Calculated properties

[DFT (r2SCAN)] Cs4Cd6S9 (P1), neutral Cd vacancy, Cd-rich: formation energy = 1.94 eV
[r2SCAN+rVV10] MgGa2SiN4 (Pmn21): formation energy = -1.06 eV per atom
[DFT (r2SCAN)] 6H-BaGeO3 (P63/mmc), (11-26) surface: surface energy = 0.87 J/m²
[r2SCAN+U] Co8OsO4(SO4)7 (P1): theoretical band gap = 1.46 eV